Simulation summary

YNi2In [Pmma]; r²SCAN; modulus of rigidity: 47.4 GPa; elastic modulus (E): 122 GPa; lateral contraction ratio ν: 0.29; mass density: 7.56 g/cm^3; incompressibility K: 98.1 GPa; elastic anisotropy (universal index): 1.1
ScPO₄·2H₂O [P2₁/c]; r²SCAN; electron effective mass at 2° from the a axis: 4.5 mₑ; electron effective mass along b: 16 mₑ; electron effective mass at 2° from the normal to the ab plane: 19 mₑ
TiMnFeGe [F-43m]; r²SCAN; formation energy: -0.25 eV atom⁻¹
Sc1 Ti2 Zn6 [P6/mmm]; r²SCAN; ε′(633 nm): 0.97; imaginary dielectric function ε2(633 nm): 17
defect chalcopyrite ZnGa2Se4 [I-4]; r²SCAN; 3d-projected electron count per Zn site in the occupied bands: 10; mean energy of the filled zinc 3d states measured from the valence band edge: -6.36 eV; 4s-projected electron count per Ga site in the occupied bands: 1.0; mean energy of the filled gallium 4s states measured from the valence band edge: -7.01 eV; 4p-projected electron count per Ga site in the occupied bands: 1.7; 4p-projected electron count per Se site in the occupied bands: 4.6
Ag4 Al2 Zn5 [P2/m]; r²SCAN; reflectance at a wavelength of 450 nm: 73 %; reflectance at a wavelength of 550 nm: 75 %; reflectance at a wavelength of 633 nm: 75 %; reflectance at a wavelength of 650 nm: 75 %
double perovskite Sr₂LaBiO₆; r²SCAN; average Bader charge of Sr: 1.62 e; average Bader charge of La: 2.11 e; average Bader charge of Bi: 2.57 e; average Bader charge of O: -1.32 e
Be3 K4 O5 [C2/c]; r²SCAN; single-crystal elastic constant C11: 69.7 GPa; single-crystal elastic constant C12: 13.8 GPa; single-crystal elastic constant C13: 31.5 GPa; single-crystal elastic constant C22: 222 GPa; single-crystal elastic constant C23: 25.4 GPa; single-crystal elastic constant C33: 77.7 GPa
NaV3(SO4)2(OH)6 [R-3m]; r2SCAN+U shifted to the HSE06 gap; static refractive index n(0): 1.72; ε_inf: 2.96; RI at 589 nm: 1.75; birefringence Δn at long wavelengths: 0.088; birefringence at 589 nm: 0.111; Abbe coefficient: 24
N2 Te3 Y4 [P2₁/c]; r2SCAN+rVV10; theoretical energy band gap: 1.88 eV
Fr1 S2 Y1 [P6₃/mmc]; r2SCAN with spin–orbit coupling; valence-band spin splitting: 0.00 meV; coefficient α of the SOC-induced valence-band spin splitting: 0.00 eV Å; spin splitting ΔCB: 0.00 meV; conduction-band spin-splitting coefficient α: 0.00 eV Å
Rh2GaAl [Fm-3m]; r²SCAN; ε′(633 nm): 2.0; imaginary dielectric function ε2(633 nm): 14
B1 Ca1 Y1 [Cmcm]; r²SCAN; calcium electric field gradient (Vzz): 2.97 ×10²¹ V/m²; asymmetry parameter of the electric field gradient at Ca: 0.48; absolute value of eQV_zz/h at the calcium nucleus: 2.93 MHz; highest Ca NQR frequency: 0.612 MHz; yttrium electric field gradient (Vzz): 5.11 ×10²¹ V/m²; asymmetry parameter of the electric field gradient at Y: 0.30
Al2 F7 Fr1 [P2/m]; r2SCAN shifted to the HSE06 gap with spin–orbit coupling; direct absorption onset at α = 1 μm⁻¹: 8.87 eV; theoretical offset of the absorption onset above the band gap: 0.22 eV; direct absorption onset at α = 10 μm⁻¹: 9.98 eV; α at 589 nm (direct transitions only): 0.00 per μm; photovoltaic efficiency limit of a 0.5 μm film from direct optical transitions: 0.0 %
Sn4(PO4)3 [R3c]; r²SCAN; mean atomic volume: 17.2 A^3/atom
Ba3 Cl1 Ga1 Se4 [Pnma]; r2SCAN with spin–orbit coupling; valence-band spin splitting: 0.00 meV; coefficient α of the SOC-induced valence-band spin splitting: 0.00 eV Å; spin splitting ΔCB: 0.00 meV; conduction-band spin-splitting coefficient α: 0.00 eV Å
Cu9 Mg2 Zr1 [R-3m]; r²SCAN; CIELAB lightness L*: 86; CIELAB a*: 0.00; b*: 7; colour coordinate C* (CIELAB): 7
LaCo4Cu [P-6m2]; r²SCAN; optical absorption per unit volume of a small spherical particle in water between 400 and 700 nm: 17 μm²/μm³; optical absorption per unit volume of a small spherical particle in water between 700 and 1350 nm: 4.5 μm²/μm³
Bi1 Ga1 In3 [P2₁/m]; r2SCAN+rVV10; D(EF): 0.34 per eV per atom
LiCuCrF6 [C2/c]; r2SCAN+U; magnetic moment per atom: 0.22 μB/atom
Ba1 S4 Sn3 [Pm]; r2SCAN+rVV10; average Bader volume of Ba: 25.8 Å³; average Bader volume of Sn: 23.7 Å³; average Bader volume of S: 28.6 Å³
Te4 Y3 [Pbam]; r2SCAN+rVV10; Y–Te nearest-neighbor distance: 3.05 Å
Pu1 Rb2 Sc1 Te4 [P2/m]; r2SCAN+rVV10; mean atomic volume: 36.2 A^3/atom
CsNaPH [P3m1]; r2SCAN+rVV10; VB1–VB2 splitting: 0.00 eV